| compound | space group | system | method | D(E) averaged from about 0.4 eV below to about 0.4 eV above E_F [states/eV per atom] |
|---|---|---|---|---|
| Pt9Zn2Sn | P4/mmm | neutral Zn vacancy, 24-atom cell | hybrid DFT (HSE06) | 0.569 |
| calcium copper phosphide (CaCuP) | P6₃/mmc | Ge_P defect, 25% Ge | DFT (r2SCAN) | 0.177 |